First-principles data

Task: estimate the rev-vdW-DF2 result for HOAc on an otherwise adsorbate-free Rh(111) facet (molecularly adsorbed at 1.01 per nm²).
Answer: shortest bond from adsorbate O to surface Rh 2.13 Å